Crystal & Case & Functional & Remark & Isotropic ¹⁷⁷Hf hyperfine coupling a [MHz] & Axial ¹⁷⁷Hf hyperfine coupling b (A∥ = a + 2b) [MHz] \\
\hline
monoclinic HfO$_{2}$ & La at the Hf position (LaHf), charge 0, spin 1/2, about C1 symmetry, nucleus: Hf with 7 O at 2.02 to 2.46 Å, 2.04 Å from the atom with the most spin & DFT-HSE06 & the isotropic part lacks core polarization & -22.6 & -0.97 \\